Calculated properties

Ag2LaZn (R-3m) by PET-OMat-S (machine-learned potential) (remark: without LO-TO splitting) -> top zone-centre optical mode 144 1/cm